Simulation summary

When Ti₆Cu₄In₃Pb₃ (Amm2, orthorhombic) is calculated with r2SCAN+rVV10 (remark: doubtful: the cell and its end members may not have kept one structure), the enthalpy of mixing ΔH_mix from the P-62m end members Ti₃Cu₂In₃ and Ti₃Cu₂Pb₃ is -6.058 meV per atom.